Simulation summary

Q: What does r2SCAN+rVV10 give for InAlS3 in Cmc2_1, No. 36?
A: The E_f is -1.09 eV atom⁻¹.

Task: estimate the r2SCAN+D3(BJ)-ATM result for titanium orthosilicate in P-42_1m, No. 113.
Answer: E_f -3.06 eV atom⁻¹

Q: What does r2SCAN+D3(BJ)-ATM give for triclinic bismuth niobate?
A: The E_f is -2.32 eV atom⁻¹.

Task: estimate the r2SCAN+D3(BJ) result for hexagonal perovskite Ba5Ta4O15.
Answer: E_f -3.35 eV atom⁻¹

Task: estimate the GAM result for Ca3ZnIn4N4 in I4mm, No. 107.
Answer: E_f 0.08 eV atom⁻¹

Task: estimate the r2SCAN+D3(BJ) result for In4SbSe3 in I4/mmm, No. 139.
Answer: E_f -0.48 eV atom⁻¹

Q: What does SevenNet-l3i5 (machine-learned potential) give for Mn2Co3Si in Cmmm, No. 65?
A: The E_f is -0.25 eV atom⁻¹.

Task: estimate the DFT-PBEsol result for NiAu5Cu6 in Cmmm.
Answer: E_f -0.03 eV atom⁻¹